According to r²SCAN, Au5Ta6C4 (P-3m1, #164) has a density ρ of 16.11 g/cc, a decomposition energy (negative if stable) of 19 meV per atom, a cohesive energy (E_coh) of 6.81 eV/atom and an electronic density of states at the Fermi level N(E_F) of 0.34 per eV per atom.